Crystal & Symmetry & Functional & Result \\
\hline
Ar (110)/Y$_{3}$TaO$_{7}$ (100) junction, lattice match 3 & - & r2SCAN+rVV10 & work of separation 0.185 J m-2; shortest interfacial contact distance 3.12 Å; interfacial dipole shift -0.373 eV \\
In$_{0.4375}$Ga$_{0.5625}$As$_{0.375}$Sb$_{0.625}$/In$_{0.1875}$Al$_{0.8125}$As$_{0.9375}$Sb$_{0.0625}$, pseudomorphic on In$_{0.625}$Al$_{0.375}$As(001) & - & HSE06 + spin-orbit coupling & ΔE$_{c}$ (In$_{0.1875}$Al$_{0.8125}$As$_{0.9375}$Sb$_{0.0625}$ relative to In$_{0.4375}$Ga$_{0.5625}$As$_{0.375}$Sb$_{0.625}$) 0.414 eV; ΔE$_{v}$ (In$_{0.4375}$Ga$_{0.5625}$As$_{0.375}$Sb$_{0.625}$ relative to In$_{0.1875}$Al$_{0.8125}$As$_{0.9375}$Sb$_{0.0625}$) 0.850 eV; computed band gap E$_{g}$ of In$_{0.4375}$Ga$_{0.5625}$As$_{0.375}$Sb$_{0.625}$ 0.328 eV; computed band gap E$_{g}$ of In$_{0.1875}$Al$_{0.8125}$As$_{0.9375}$Sb$_{0.0625}$ 1.59 eV \\
BiOBr (001)/BaTe$_{3}$ (001) junction & - & r2SCAN+rVV10 & work of separation 0.186 J m-2; shortest interfacial contact distance 3.74 Å; interfacial dipole shift 0.243 eV \\
Fm-3m CaSe(100) on Pm-3m RbGeI3(100) & - & r2SCAN+rVV10 with HSE06 band edges & ΔE$_{v}$ (CaSe relative to RbGeI$_{3}$) -1.32 eV; ΔE$_{c}$ (CaSe relative to RbGeI$_{3}$) 1.17 eV \\
Ar (111)/V$_{2}$O$_{5}$ (001) junction & - & r2SCAN+rVV10 & work of separation 0.122 J m-2; shortest interfacial contact distance 3.47 Å; interfacial dipole shift -0.0552 eV \\
Cd(0001) on Ti-ended PbTiO3(100) (tetragonal perovskite structure) & - & r2SCAN+rVV10 with HSE06 band edges & Schottky barrier Φ$_{n}$ 0.549 eV \\
P42/mnm IrO2(100) on P6/mmm HfB2(10-11) & - & r2SCAN+rVV10 & work of separation 4.30 J m-2; shortest interfacial contact distance 1.98 Å; Φ(IrO$_{2}$) − Φ(HfB$_{2}$) 1.73 eV \\
Re1 V2 W2 & I4/mmm & r2SCAN & magnetic moment 0.0 μB/atom \\